DFT results

Formula  Space group  Case  Method  Remark  log10 of the vacancy concentration per host atom required to trap 50% of the P at 100 °C  log10 of the vacancy concentration per host atom required to trap 50% of the P at 400 °C  log10 of the vacancy concentration per host atom required to trap 50% of the P at 800 °C
RuO2  P42/mnm  P trapped at a vacancy of Ru  RPBE on rescaled r²SCAN geometries  not checked against measurements; run without spin, though r2SCAN would give the crystal moments  -53.1  -29.6  -18.7
WSi2  I4/mmm  P trapped at a vacancy of Si  r²SCAN+rVV10 on rescaled r²SCAN geometries  not checked against measurements  -111.6  -61.8  -38.7
NiSi  Pnma  P trapped at a vacancy of Ni  RPBE on rescaled r²SCAN geometries  not checked against measurements; the lowest interstitial has a host atom off its site, which may take a high barrier to reach; in the undisturbed crystal it would dissolve less, bind to vacancies much more strongly and perhaps move faster  -23.9  -13.3  -8.4